Mo2Be2Mg3N6 in P-3m1 / the study of doping limits (r²SCAN, against HSE06's band edges) / p-type doping limit above the valence-band top -2.10 eV / n-type doping limit below the conduction-band bottom -0.22 eV
Zn8Cd16HgMg7O32 in C2/m / the study of doping limits (r²SCAN, against HSE06's band edges) / p-type doping limit above the valence-band top 0.51 eV / n-type doping limit below the conduction-band bottom -0.10 eV
Ga9Sb7Se9 in P3 / the study of doping limits (r²SCAN+rVV10, against HSE06's band edges) / p-type doping limit above the valence-band top -0.94 eV
OsMg15Br6Cl26 in R-3m / the study of doping limits (r²SCAN+rVV10, against HSE06's band edges) / p-type doping limit above the valence-band top -1.35 eV / n-type doping limit below the conduction-band bottom 3.53 eV
ZrSnO3 in R-3 / the study of doping limits (r²SCAN+rVV10, against HSE06's band edges) / p-type doping limit above the valence-band top 0.51 eV / n-type doping limit below the conduction-band bottom 1.02 eV
CaSrSiO4 in Pnma / the study of doping limits (r²SCAN, against HSE06's band edges) / p-type doping limit above the valence-band top 0.41 eV / n-type doping limit below the conduction-band bottom -0.21 eV
Mg2SnO4 in P4122 / the study of doping limits (r²SCAN, against HSE06's band edges) / p-type doping limit above the valence-band top 1.84 eV / n-type doping limit below the conduction-band bottom 0.11 eV
ZnGe2O5 in P21/c / the study of doping limits (r²SCAN, against HSE06's band edges) / p-type doping limit above the valence-band top 1.40 eV / n-type doping limit below the conduction-band bottom -0.29 eV
BeCu2GeSe4 in I-4 / the study of doping limits (r²SCAN, against HSE06's band edges) / p-type doping limit above the valence-band top 0.01 eV / n-type doping limit below the conduction-band bottom 0.59 eV
Sr3Ca4O9 in I4/mmm / the study of doping limits (r²SCAN, against HSE06's band edges) / p-type doping limit above the valence-band top -0.06 eV
NaGe2N3 in Cmc21 / the study of doping limits (r²SCAN, against HSE06's band edges) / p-type doping limit above the valence-band top 0.92 eV / n-type doping limit below the conduction-band bottom -0.29 eV / higher doping limit 0.92 eV
beta-In2Se3 in R-3m / the study of doping limits (r²SCAN+rVV10, against HSE06's band edges) / p-type doping limit above the valence-band top 0.55 eV / n-type doping limit below the conduction-band bottom -0.88 eV
Al8In8Se7S9 in P-1 / the study of doping limits (r²SCAN+rVV10, against HSE06's band edges) / p-type doping limit above the valence-band top 0.59 eV / n-type doping limit below the conduction-band bottom 0.76 eV / lower doping limit 0.59 eV
CuPt-ordered In0.5Ga0.5As in R3m / the study of doping limits (r²SCAN+rVV10, against HSE06's band edges) / p-type doping limit above the valence-band top -0.69 eV / n-type doping limit below the conduction-band bottom -0.91 eV
PdZn2O4 in P4122 / the study of doping limits (r²SCAN, against HSE06's band edges) / p-type doping limit above the valence-band top 1.33 eV / n-type doping limit below the conduction-band bottom 0.33 eV / lower doping limit 0.33 eV
Mo2WTe6 in Cmcm / the study of doping limits (r²SCAN+rVV10, against HSE06's band edges) / p-type doping limit above the valence-band top -0.95 eV / n-type doping limit below the conduction-band bottom -0.65 eV
ordered CaTe0.5Se0.5 in Pmmn / the study of doping limits (r²SCAN+rVV10, against HSE06's band edges) / p-type doping limit above the valence-band top -0.64 eV / n-type doping limit below the conduction-band bottom -1.16 eV / higher doping limit -0.64 eV
MgCd2O3 in C2/m / the study of doping limits (r²SCAN, against HSE06's band edges) / p-type doping limit above the valence-band top 0.42 eV / n-type doping limit below the conduction-band bottom -0.99 eV
BiSc3S6 in Ia-3 / the study of doping limits (r²SCAN, against HSE06's band edges) / p-type doping limit above the valence-band top -0.14 eV / n-type doping limit below the conduction-band bottom 0.35 eV / higher doping limit 0.35 eV
Al2CO in Pna21 / the study of doping limits (r²SCAN, against HSE06's band edges) / p-type doping limit above the valence-band top 1.12 eV / n-type doping limit below the conduction-band bottom 0.95 eV / lower doping limit 0.95 eV
SnMgAs2 in P-4m2 / the study of doping limits (r²SCAN, against HSE06's band edges) / p-type doping limit above the valence-band top 0.48 eV / n-type doping limit below the conduction-band bottom -0.73 eV
Zn4GeS6 in I-42d / the study of doping limits (r²SCAN, against HSE06's band edges) / p-type doping limit above the valence-band top 0.76 eV / n-type doping limit below the conduction-band bottom 0.66 eV
Ga4AlN5 in I-4 / the study of doping limits (r²SCAN+rVV10, against HSE06's band edges) / p-type doping limit above the valence-band top 0.19 eV / n-type doping limit below the conduction-band bottom -1.20 eV
Sn2Ti3O8 in R-3m / the study of doping limits (r²SCAN+rVV10, against HSE06's band edges) / p-type doping limit above the valence-band top 1.31 eV / n-type doping limit below the conduction-band bottom 0.19 eV / lower doping limit 0.19 eV
MgCaSe2 in R-3m / the study of doping limits (r²SCAN+rVV10, against HSE06's band edges) / p-type doping limit above the valence-band top -0.34 eV / n-type doping limit below the conduction-band bottom 0.37 eV / higher doping limit 0.37 eV
ordered In0.25Ga0.75Sb in Pmn21 / the study of doping limits (r²SCAN, against HSE06's band edges) / p-type doping limit above the valence-band top -0.93 eV / n-type doping limit below the conduction-band bottom -0.41 eV
In2C3N6 in P321 / the study of doping limits (r²SCAN+rVV10, against HSE06's band edges) / p-type doping limit above the valence-band top 1.56 eV / n-type doping limit below the conduction-band bottom -0.58 eV
B4As3P in P63mc / the study of doping limits (r²SCAN+rVV10, against HSE06's band edges) / p-type doping limit above the valence-band top -1.26 eV / n-type doping limit below the conduction-band bottom -0.11 eV
CuLi4NaAs2 in R3m / the study of doping limits (r²SCAN, against HSE06's band edges) / p-type doping limit above the valence-band top -1.05 eV / n-type doping limit below the conduction-band bottom 2.04 eV
MgSb2S4 in Pnma / the study of doping limits (r²SCAN+rVV10, against HSE06's band edges) / p-type doping limit above the valence-band top 0.51 eV / n-type doping limit below the conduction-band bottom 0.37 eV / lower doping limit 0.37 eV
CuP15 in P21/c / the study of doping limits (r²SCAN, against HSE06's band edges) / p-type doping limit above the valence-band top 0.76 eV / n-type doping limit below the conduction-band bottom 0.58 eV / lower doping limit 0.58 eV
BaNd2S4 in Pnma / the study of doping limits (r²SCAN+rVV10, against HSE06's band edges) / p-type doping limit above the valence-band top 0.47 eV / n-type doping limit below the conduction-band bottom -0.82 eV / higher doping limit 0.47 eV